## tetragonal Mg3ZnIn2 (P4/mmm, No. 123), neutral magnesium-on-indium antisite defect, cell size N_atoms = 24
DFT (r2SCAN) results
density of states within about 0.4 eV of the Fermi level: 0.364 states/eV per atom

## tetragonal Nb3Ru4Cu (100) (I4/mmm, No. 139), film 6.6 angstroms in thickness
HISS results
density of states within about 0.2 eV of the Fermi level: 0.603 states/eV per atom

## CdGa5Al5O16 (Cm)
r²SCAN+D4 results
calculated widest gap near the Fermi level: 3.286 eV
calculated gap between filled and empty levels: 3.286 eV

## rhombohedral LiYPo2 (R-3m, No. 166), neutral vacancy on the yttrium sublattice, 28-atom supercell, elemental reference states
AM05 results
remark: doubtful
formation energy: 4.66 eV

## hexagonal Zr6GaAl (P-6m2, No. 187), neutral vacancy on the zirconium sublattice (site 2 of 2), 24-atom supercell, elemental reference states
hybrid DFT (HSE06) results
remark: doubtful: it includes the strain energy of another functional's geometry
formation energy: 2.02 eV

## orthorhombic SrPbGeSe4 (Ama2, No. 40)
hybrid DFT (HSE06) results
calculated band gap: 2.24 eV

## Zr2Ti2CrN5 (I4mm)
DFT (r2SCAN) results
remark: not the ground state
lattice constant a: 3.121 Å
lattice constant c: 21.77 Å
density: 6.269 g/cm³
mean distance to the nearest neighbour: 2.102 Å
shortest distance between two atoms: 2.029 Å

## Zr4Mo4CN7 (Pm), neutral Mo vacancy (site 3 of 4), 32-atom cell, from the pure elements
hybrid DFT (HSE06) results
remark: doubtful: it includes the strain energy of another functional's geometry
formation energy: 1.07 eV

## Co (Fm-3m), In substituting for Co, 1 in 27
DFT-LDA results
remark: doubtful: it includes the strain energy of another functional's geometry
substitution energy: 0.64 eV

## pyrite-type GeN2 (001), film 11.7 angstroms in thickness
hybrid DFT (HSE06) results
ionization potential: 5.50 eV

## Pb4GeTe5 (C2/m), neutral Te vacancy (site 2 of 3), 30-atom cell, from the pure elements
hybrid DFT (HSE06) results
remark: doubtful: it includes the strain energy of another functional's geometry
formation energy: 2.24 eV

## Sn2O3 (R-3), sheet, 1 layer
r²SCAN+rVV10 results
mean electron effective mass: 0.71 electron masses

## rhombohedral Ti2GaC (R-3m, No. 166), neutral titanium-on-gallium antisite defect, 28-atom supercell, elemental reference states
SevenNet-l3i5 (machine-learned potential) results
formation energy: 1.20 eV

## tetragonal RhPt3Cu12 (P4/mmm, No. 123), substitutional nickel impurity at the copper site (site 3 of 5), 4.17% Ni substitution
DFT (PBEsol) results
density of states within about 0.4 eV of the Fermi level: 0.667 states/eV per atom

## rhombohedral Zr4NbN5 (R-3m, No. 166), neutral carbon interstitial, cell size N_atoms = 30
DFT (r2SCAN) results
largest shift of a host atom: 0.598 Å

## cubic Ti4Co7Ge6 (Im-3m, No. 229)
hybrid DFT (HSE06) results
density of states within about 0.4 eV of the Fermi level: 0.604 states/eV per atom

## tetragonal Ti5NiGa4 (110) (P4/mmm, No. 123), film 5.9 angstroms in thickness
HISS results
calculated band gap: 0.00 eV

## rhombohedral Mg2Ti3AlS8 (R-3m, No. 166), substitutional silver impurity at the magnesium site, substituted fraction x = 1/4
hybrid DFT (HSE06) results
net spin moment of the cell: 5 μB
largest spin moment on one atom: 0.858 μB

## rhombohedral Ga2Al2BAs5 (R3m, No. 160), neutral boron-on-gallium antisite defect (site 1 of 2), cell size N_atoms = 40
hybrid DFT (HSE06) results
calculated widest gap near the Fermi level: 0.896 eV
calculated gap between filled and empty levels: 0.896 eV

## trigonal Au2In6Sn (P-3m1, No. 164), neutral vacancy on the gold sublattice, cell size N_atoms = 36
DFT (PBEsol) results
density of states within about 0.4 eV of the Fermi level: 0.369 states/eV per atom

## monoclinic MgCdZn3Te5 (010) (Cm, No. 8), film 8.8 angstroms in thickness
r²SCAN+rVV10+SOC results
remark: doubtful: it includes the strain energy of another functional's geometry
surface energy: 0.40 J/m²

## Zr4AlFe15Au4 (R3m)
DFT (PBEsol) results
density of states within about 0.4 eV of the Fermi level: 0.891 states/eV per atom
spin polarisation near the Fermi level: -31.79 %
largest spin moment on one atom: 1.982 μB

## Hf3Zr2Se10, substitutional tin impurity at the zirconium site in a sheet, substituted fraction x = 1/4
HSEsol results
calculated widest gap near the Fermi level: 0.803 eV
calculated gap between filled and empty levels: 0.803 eV

## Sr2CuNi3Sb4 (P-4m2), neutral C interstitial, 30-atom cell, from the pure elements
hybrid DFT (HSE06) results
remark: doubtful: it includes the strain energy of another functional's geometry
formation energy: 2.99 eV